Calculated properties

Compound; Space group; Case; Theory; Remark; Result
gas-phase reaction TeH(NiPr2) → TeH(NHiPr) + propene; -; -; PBE0-D3(BJ); -; "imaginary frequency of the transition state (absolute value) 1325 cm^-1; TS C-H bond distance (cleaving bond) 1.636 Å; TS N-C bond distance (cleaving bond) 1.589 Å; forming N-H bond length in the transition state 1.161 Å"
wurtzite GaN; P6₃mc, no. 186; Wᵢ, charge +3, spin 1/2, about Cs symmetry, nucleus: Ga with 4 N at 1.90 to 1.97 Å, 2.95 Å from the atom with the most spin, mean of 2 alike; PBEsol on HSE06 geometries; the isotropic part lacks core polarization; "isotropic hyperfine parameter a(⁶⁹Ga) 137 MHz; Ga-69 dipolar hyperfine constant A_dip (A∥ = A_iso + 2A_dip) 4.70 MHz"
[Zn(C₂H₇O₇P₂)(H₂O)₄]⁺ dissolved in water; -; "octahedral, singlet, ligand bound by 2 phosphoryl O, protonated at alcohol O and phosphoryl O ×3; ligand, in any protonation state: 1-hydroxyethane-1,1-diphosphonate"; ωB97M-V/SMD//B3LYP-D4 with no outer waters; -; "IAO charge on Zn 1.57 e; intrinsic atomic orbital charge on the 1-hydroxyethane-1,1-diphosphonate ligand -0.84 e; average net charge per water ligand from IAO population analysis 0.07 e; IAO charge on the most positive H 0.443 e"
fluorine substituting for oxygen in amorphous gallium zinc oxide with Ga:Zn = 1:2; -; 4-fold O site, pre-defect Zn–O distances 1.90/1.92/1.95/2.04 Å; DD-PBE0; "a learned potential made the glass; not checked against measurements; one site in one model"; "energy of reaction of ½F₂ with the oxygen vacancy of charge 0 to give a filled site of charge +1 (Fermi level at the bottom of the conduction band, negative if energetically favourable) -3.48 eV; energy of reaction of ½F₂ with the oxygen vacancy of charge +2 to give a filled site of charge +1 (Fermi level at the bottom of the conduction band, negative if energetically favourable) -5.22 eV"
Ga₂O₃ in the amorphous state; -; "O atom (bonded to 3 Ga; 3.04 Å from the defect) at an O vacancy (charge +2; the missing O was bonded to 4 Ga; nearest metals Ga at 1.9 Å, Ga at 2.1 Å, Ga at 2.4 Å, Ga at 2.6 Å and Ga at 3.1 Å)"; LAK on r2SCAN geometries; "such values missed their lab check; a learned potential made the glass"; ¹⁷O QCC (C_Q) 5.51 MHz
amorphous In-Ga-Zn oxide (In:Ga:Zn = 5:1:6); -; "H atom (of a hydroxyl; nearest O at 0.971 and 2.41 Å; its O has Zn at 2.03 Å (which has 4 O), In at 2.25 Å (6 O), In at 2.33 Å (6 O)) at interstitial H (charge +1; as a hydroxyl; nearest metals Zn at 2.4 Å, Zn at 2.6 Å, In at 2.7 Å, In at 2.9 Å and Zn at 3.0 Å)"; HSE06 on r2SCAN geometries; "such values missed their lab check, which had only other elements; a learned potential made the glass"; "²H quadrupole coupling constant C_Q 0.289 MHz; EFG tensor asymmetry 0.03"
H/Si(111) at a coverage of one H on every top-layer Si atom; -; etch step (*Si)SiF3 + HCl(g) → *SiH + SiClF3(g) (HCl breaking the last Si-Si back bond), supercell cross-section 1.15 nm²; HSE06-D3(BJ)//r2SCAN+rVV10; its k-points omit Γ, so the gap may be too wide; slab LUMO energy vs. vacuum after reaction, with any gas-phase product removed -3.45 eV
gas-phase reaction Ru(EtCp)Me(CO)2 + NH3 → RuMe(NH2)(CO)2 + EtCpH; -; -; transition-state theory on PBE0-D3(BJ); "not checked against measurements; the saddle lies below the separated products; the barrier from the reactants' complex may be much higher"; "log10 of the pseudo-first-order rate constant in s⁻¹ at 100 Pa of co-reactant and 200 °C -14.4; log10 of the pseudo-first-order rate constant in s⁻¹ at 100 Pa of co-reactant and 300 °C -11.6; log10 of the pseudo-first-order rate constant in s⁻¹ at 100 Pa of co-reactant and 400 °C -9.6"
surface reaction N(CH₃)₂_ads → CH₃NCH₂_ads + H_ads on single-crystal Ru(0001); -; -; harmonic transition-state theory on r2SCAN+rVV10//rev-vdW-DF2; the same calculation in rev-vdW-DF2 missed its lab check on barriers; "log10 of the rate constant of the forward reaction in s⁻¹ at 200 °C 9.4; log10 of the rate constant of the forward reaction in s⁻¹ at 300 °C 10.0; log10 of the rate constant of the forward reaction in s⁻¹ at 400 °C 10.5; log₁₀(k_−1/s⁻¹), reverse step, per site with θ = 1 for each reacting adsorbate, T = 300 °C 6.0"
MgZnO₂ (magnesium zinc oxide); Pmc2₁, no. 26; Sc_Mg, chemically ordered alloy; HSE06 + a hydrogenic model with r2SCAN's band mass; "less sure for a partly filled d or f shell; the host's gap may be too narrow; this method missed its lab check"; "(+/0) CTL above the VBM 3.78 eV; (+/0) CTL below the CBM 0.08 eV"
gas-phase reaction Ti(NMe2)3(iPr-amd) → Ti(NMe2)3 + iPr-amd; -; iPr-amd: N,N'-diisopropylacetamidinato; r2SCAN-D4//PBE0-D3(BJ); not checked against measurements; reaction enthalpy for bond cleavage at 298 K 371.9 kJ mol⁻¹
amorphous InGaZnO4 (cooled at 270 K/ps); -; "Zn atom (bonded to 4 O; to 5 O without the defect; 3.60 Å from the defect) at an O vacancy (charge +2; the missing O was bonded to 1 Ga and 2 Zn; nearest metals Zn at 2.2 Å, Zn at 2.4 Å, Ga at 2.5 Å, Ga at 2.7 Å and Ga at 2.7 Å)"; HSE06 on r2SCAN geometries; "such values missed their lab check; a learned potential made the glass; includes a lasting rearrangement of the glass"; ⁶⁷Zn quadrupole coupling C_Q (eQV_zz/h) -15.8 MHz
the reaction Al(CH3CH(CH2)CH3)(acac)* → Al(CH3CH(CH2)CH3)* + acac* on Al/Co-terminated CoAl(110); -; acac: acetylacetonate; r2SCAN+rVV10//rev-vdW-DF2; "the same calculation in rev-vdW-DF2 missed its lab check; the program warned about an electronic state; the saddle has no imaginary mode on a rigid slab; DFT didn't follow the whole path; the slab's lower magnetic state isn't used"; activation energy from the adsorbed reactant 0.86 eV
gaseous TaHF; -; name: fluorohydridotantalum; B2GP-PLYP-D3(BJ)//ωB97X-D3(BJ); "not checked against measurements; a ground state's spin is unsure"; "VIE 7.80 eV; ionization energy (adiabatic) 7.50 eV"
bare TiN(100); -; "reaction C2H3O2* → C2H3O* + O* at a full inhibitor layer of acetic acid (bound by AcOH → C2H3O2* + ½ H2; 5.6 per nm²), 1.78 nm² cell"; rev-vdW-DF2//r2SCAN+rVV10; r2SCAN+rVV10 missed its lab check on layers' densities and losses; energy barrier 2.33 eV
breakdown of CHCHCH already adsorbed on nickel (111) into C₂H₂* and CH*; -; -; harmonic transition-state theory on r2SCAN+rVV10//rev-vdW-DF2; "the same calculation in rev-vdW-DF2 missed its lab check on barriers; the saddle has no imaginary mode on a rigid slab; the barrier may be too low, as DFT didn't follow the whole path"; "log10 of the rate constant of the forward reaction in s⁻¹ at 200 °C 4.7; log10 of the rate constant of the forward reaction in s⁻¹ at 300 °C 6.1; log10 of the rate constant of the forward reaction in s⁻¹ at 400 °C 7.1; log₁₀(k_−1/s⁻¹), reverse step, per site with θ = 1 for each reacting adsorbate, T = 300 °C 4.3"